DFT results

Calculations on the band of the symmetric N-H stretch of weakly hydrogen-bonded NH2 bonded to Si (the higher in wavenumber of 2 such; 4 modes per cell) on α-cristobalite SiO2(101) with 4.9 NH2 per nm² (1.6 nm² cell) with DFT (PBEsol) (remark: not checked against measurements; one of several forms of this termination; rough, from few k-points) yield an in-plane infrared intensity I$_{x}$ + I$_{y}$ per cell of 1400 km/mol. With DFT (PBEsol), we obtain for the band of the rock of CH3 bonded to Al (the highest in wavenumber of 3 such; one mode per cell) at the reacting site after the step Si-H* + AlMe3 → Si-AlMe2* + CH4 on Si(100)-(2×1) with the dangling bond of each dimer atom saturated by H (simulation cell of 1.2 nm²) (remark: not checked against measurements; the product may have lower forms) an absolute IR intensity A per cell (E-field perpendicular to the surface) of 85 km/mol. Calculations on the band of the bend of OH bonded to three Al (the lower in wavenumber of 2 such; one mode per cell) on OH-terminated amorphous Al$_{2}$O$_{3}$ (7.2 OH nm⁻²) (simulation cell of 1.1 nm²) with DFT (PBEsol) (remark: not checked against measurements; one small patch, and a learned potential made the glass) yield an absolute IR intensity A per cell (E-field perpendicular to the surface) of 11 km/mol. With DFT (PBEsol), we obtain for the band of the C-H stretch of CH3 bonded to N (the 3rd highest in wavenumber of 3 such; one mode per cell) at the reacting site after the step SiMe3(NMe2) → SiMe3* + NMe2* on bare monoclinic HfO$_{2}$ (-111) slab (simulation cell of 1.3 nm²) (remark: not checked against measurements; the product may have lower forms) an absolute IR intensity A per cell (E-field perpendicular to the surface) of 8.2 km/mol. Calculations on the band of the bend of NH bonded to two Si (the higher in wavenumber of 2 such; 3 modes per cell) at the reacting site after the step N-H* + SiH2I2 → N-SiH2I* + HI on β-Si$_{3}$N$_{4}$(0001) with NH$_{2}$ and NH coverages of 6.0 and 6.0 nm⁻² (simulation cell of 1.5 nm²) with r2SCAN+rVV10 (remark: not checked against measurements; the product may have lower forms) yield an absolute IR intensity A per cell (E-field perpendicular to the surface) of 120 km/mol. With DFT (PBEsol), we obtain for the band of the Ge-H stretch of GeH bonded to two Ge (one mode per cell) at the reacting site after the step GeH3* → GeH* + H2(g) (at the two atoms of one dimer (Ge-GeH3 and Ge-H)) on otherwise H-terminated Ge(001)-2×1 (simulation cell of 2.6 nm²) (remark: not checked against measurements; the product may have lower forms; rough, from few k-points) an in-plane infrared intensity I$_{x}$ + I$_{y}$ per cell of 990 km/mol. With rev-vdW-DF2, we obtain for the band of the Al-N stretch of NH2 bonded to Al and Hf (one mode per cell) at the reacting site after the step N-H* + Hf(NEtMe)4 → N-Hf(NEtMe)3* + HNEtMe on (10-10) face of AlN whose topmost Al atoms each carry one NH$_{2}$ and whose topmost N atoms each carry one H (simulation cell of 0.9 nm²) (remark: not checked against measurements; the product may have lower forms) an absolute IR intensity A per cell (E-field perpendicular to the surface) of 18 km/mol.